Within optB88-vdW, a (11-20) slab of PbSnTe3 (R3m) (8.7 Å film) is found to have an ionization potential of 4.5 eV.
Within HSEsol, a (100) slab of Hg2ZnSeTe2 (Imm2) (4.4 Å film) is found to have an ionization potential of 5.6 eV.
Within RPBE, a (11-20) slab of alpha-GeTe (R3m) (8.4 Å film) is found to have an ionization potential of 4.6 eV.
A (11-20) slab of AlYO3 (P3m1) (8.3 Å film) was studied in HSE06@PBE, where its ionization potential equals 5.9 eV.
Within PBE+D3, the (10-10) surface of CuH (P63mc) (9.8 Å film) is found to have an ionization potential of 4.3 eV.
Within PBEsol, a (010) slab of InAl3AsBi3 (Cm) (8.9 Å film) is found to have an ionization potential of 4.6 eV.
A (110) slab of zinc blende InN (10.6 Å film) was studied in PBE, where its ionization potential equals 5.1 eV.
Within PBE, the neutral point defect V_{S} in a sheet of InS (36-atom cell) (remark: doubtful) is found to have an ionization potential of 5.9 eV.
A (11-20) slab of Hg4ZnTe5 (R3m) (6.8 Å film) was studied in LDA, where its ionization potential equals 5.2 eV.
Within r²SCAN+rVV10, a 2D sheet of GeBi2Te4 (R3m) (1 layer) (remark: doubtful) is found to have an ionization potential of 5.4 eV.
A 2D sheet of SnGeC2 was studied in PBE, where its ionization potential equals 4.7 eV.
The (11-20) surface of Sc2CSe (R3m) (9.5 Å film) was studied in PBE0, where its ionization potential equals 4.4 eV.
Within RPBE, a (110) slab of zinc blende SiGe (6.0 Å film, hydrogen-capped) is found to have an ionization potential of 4.7 eV.
Within PBEsol, a (11-20) slab of InAl2Sb3 (P3m1) (6.7 Å film) is found to have an ionization potential of 4.8 eV.
Within LDA, a (001) slab of diamond-cubic Ge (Fd-3m) (7.2 Å film, hydrogen-capped) is found to have an ionization potential of 5.0 eV.
Within PBE, a (100) slab of MgO (P42/mnm) (11.1 Å film) is found to have an ionization potential of 5.5 eV. Experiment gives MgO (rock-salt, Fm-3m) an ionisation energy of 6.7 eV ((100) face).
Within PBEsol, a (100) slab of In5P3Sb2 (Imm2) (6.5 Å film) is found to have an ionization potential of 5.0 eV.
Within HSE06@PBE, a (10-10) slab of greenockite (CdS) (10.9 Å film) is found to have an ionization potential of 6.6 eV. In experiments on CdS (P63mc), the ionisation energy is 7.21 eV.
Within PBEsol, a (010) thin film of Si2N2O (about 8 Å thick, with P for the outermost N) is found to have an ionization potential of 5.4 eV.
The (10-10) surface of Mg2ZnO3 (P-3m1) (7.8 Å film) was studied in PBE+rVV10L, where its ionization potential equals 4.1 eV.
A 2D sheet of PbGa2GeTe2 (C2/m) (2 layers) was studied in r²SCAN+D3(BJ), where its ionization potential equals 4.5 eV.
Within PBE+D3(BJ), a 2D sheet of MoSTe (P63mc) (1 layer) (remark: doubtful) is found to have an ionization potential of 4.4 eV.
Within PBE, the point defect C_{N} in a sheet of BN (1 in 16) is found to have an ionization potential of 5.4 eV.
Within revPBE, a (11-20) slab of 2H-AlN (7.8 Å film) is found to have an ionization potential of 5.5 eV. Experiment gives AlN (P63mc) an ionisation energy of 9.5 eV (air-exposed epitaxial film, unchanged after sputter and anneal, synchrotron ARUPS).
A 2D sheet of Bi2Sb2SeTe5 (Pm) (1 layer) was studied in HSE06@PBE (remark: doubtful), where its ionization potential equals 5.3 eV.
Within HSE06@PBE, a (100) slab of In2Al3P5 (Imm2) (8.0 Å film) is found to have an ionization potential of 6.0 eV.
A (11-20) slab of SrCa3O4 (R-3m) (8.6 Å film) was studied in PBE, where its ionization potential equals 3.3 eV.
The (100) surface of SnGeSi (Imm2) (8.3 Å film, hydrogen-capped) was studied in PBEsol, where its ionization potential equals 4.4 eV.
A 2D sheet of Bi2Sb2Se3STe2 (Pm) (1 layer) was studied in PBE+D4 (remark: doubtful), where its ionization potential equals 5.6 eV.
A sheet of HfTe2 was studied in HSE06, where its ionization potential equals 5.0 eV.
Within PBEsol, a (10-10) slab of MgCaO2 (R-3m) (5.5 Å film) is found to have an ionization potential of 4.5 eV.
Within revPBE, a (100) slab of ZnSiO3 (C2/m) (5.0 Å film) is found to have an ionization potential of 6.3 eV.